With r2SCAN+rVV10, we obtain for Sr2YAgSe4 in P2/m, no. 10 an Y–Se nearest-neighbor distance of 2.87 Å, an Ag–Se nearest-neighbor distance of 2.93 Å and a Sr–Se nearest-neighbor distance of 3.03 Å.
With HSE06 hybrid DFT, we obtain for Sr5Ge2P6 in Pbam, no. 55 a computed Eg of 0.3 eV.
With r2SCAN+rVV10 shifted to the HSE06 gap, we obtain for C12H8MnN10 in P-1, no. 2 a RI at 589 nm (35° from the c axis) of 1.62, an index of refraction at 589 nm along a principal axis tilted 8° from a of 1.72 and a real part of the refractive index at 589 nm with the electric field 30° off the b axis of 1.98.
With r2SCAN+U, we obtain for Ba2LaFe3O9 in P-3m1, no. 164 a bulk modulus B of 163 GPa.
Calculations on Sr2Pd4AgSb3 in P-4m2, no. 115 with r2SCAN meta-GGA yield a theoretical density of 7.82 g cm⁻³.
With r2SCAN meta-GGA, we obtain for Y2Ni2Ir in C2/c, no. 15 an ε2^inter(0.5 eV) of 76, an ε2^inter(0.75 eV) of 53, an ε2^inter(1 eV) of 38, an ε2^inter(1.25 eV) of 30, an ε2^inter(1.5 eV) of 28 and an ε2^inter(2 eV) of 23.
With r2SCAN meta-GGA, we obtain for Ba2Ru2Ga5 in P4/mmm, no. 123 an unscreened plasma energy of the conduction electrons of 3.26 eV, a lowest principal unscreened plasma frequency of 1.90 eV, an energy of the lowest plasmon mode of 11.76 eV, a solar absorptance at zero transmittance of 63 %, a T_vis of a 10 nm film of 40 % and a width of the hyperbolic frequency range of 0.00 eV.
With r2SCAN+rVV10, we obtain for Cs3K3CdCl8 in R-3m, no. 166 an energy spacing of the two uppermost valence bands of 0.00 eV.
With r2SCAN meta-GGA, we obtain for Cs2Pb2(CO3)3 in I213, no. 199 a mean net atomic charge of Cs from Bader analysis of 0.90 e, a mean net atomic charge of Pb from Bader analysis of 1.52 e, a mean net atomic charge of C from Bader analysis of 2.31 e and a mean net atomic charge of O from Bader analysis of -1.31 e.
With r2SCAN meta-GGA, we obtain for BaPt2CuGa4 in R-3m, no. 166 a Ga 4s electron count per atom (filled states) of 1.2, an occupied Ga 4s band centre relative to EF of -6.65 eV, a Ga 4p electron count per atom (filled states) of 2.3 and an occupied Ga 4p band centre relative to EF of -3.79 eV.
Calculations on LaRhIrGa2 in P4/nmm, no. 129 with r2SCAN meta-GGA yield an average volume per atom of 19 Å³/atom.
Calculations on Mn3(SeO3)4 in P-1 with r2SCAN+U+rVV10 yield a Mn 3d electron count per atom (filled states) of 5.0, a barycentre of the filled part of the Mn 3d band referenced to the valence band edge Ev of -3.48 eV, a Se 4p electron count per atom (filled states) of 2.1, a barycentre of the filled part of the Se 4p band referenced to the valence band edge Ev of -5.75 eV, an O 2p electron count per atom (filled states) of 4.9 and a barycentre of the filled part of the O 2p band referenced to the valence band edge Ev of -3.84 eV.
With HSE06 hybrid DFT, we obtain for Y2MgSe4 in Pnma a computed Eg of 2.9 eV.
With r2SCAN meta-GGA, we obtain for ZnS in P3m1 an energy above hull (E_hull) of 0.0 meV atom⁻¹, an atomisation energy per atom of 3.19 eV atom⁻¹ and a theoretical density of 4.13 g cm⁻³. In the lab, ZnS (wurtzite, P63mc) shows a density of 4.1 g/cm³ (300 K). In the lab, ZnS (zinc blende, F-43m) shows a cohesive energy of 609 kJ/mol.
Calculations on RbPaCl6 in R-3m, no. 166 with r2SCAN+rVV10 yield a Vzz at the Cl nucleus of 3.92 ×10²¹ V/m², a η of the EFG at Cl of 0.57, a Cl NQCC (absolute value) of 7.75 MHz and a position of the highest-frequency peak in the chlorine NQR spectrum of 4.08 MHz.
With r2SCAN meta-GGA, we obtain for Ti3Ru4Ge in Pmmm, no. 47 a ρ × λ (worst axis) of 61.0 ×10⁻¹⁶ Ω m².
Calculations on GdY3S6 in P21/m, no. 11 with r2SCAN meta-GGA yield an avg. spin mag. moment per Gd (own + induced) of 7 μB.
Calculations on Cd5MnBr12 in C2/m, no. 12 with r2SCAN+U+rVV10 yield a magnetic moment per atom of 0.0 μB/atom.
Calculations on Ca4Ru2O9 in P21/c with HSE06 hybrid DFT yield a computed Eg of 2.6 eV.
Calculations on La3YCu2O8 in P4mm, no. 99 with r2SCAN+U yield an average volume per atom of 14 Å³/atom.
With r2SCAN meta-GGA, we obtain for C36 ScFe2 in P63/mmc, no. 194 a bulk modulus B of 115 GPa.
Calculations on K2BeCl4 in P21/m, no. 11 with r2SCAN meta-GGA yield a r2SCAN gap without SOC of 6.36 eV.
Calculations on BaNiSn2Ge in I4mm with r2SCAN meta-GGA yield a barium 5d density of states at the Fermi energy per eV per barium atom of 0.20, a nickel 3d density of states at the Fermi energy per eV per nickel atom of 0.37, a tin 5s density of states at the Fermi energy per eV per tin atom of 0.067, a tin 5p density of states at the Fermi energy per eV per tin atom of 0.25, a germanium 4s density of states at the Fermi energy per eV per germanium atom of 0.023 and a germanium 4p density of states at the Fermi energy per eV per germanium atom of 0.40.
With r2SCAN meta-GGA, we obtain for Y4CoPd3 in Pmm2, no. 25 a ρ × λ (worst axis) of 95.7 ×10⁻¹⁶ Ω m².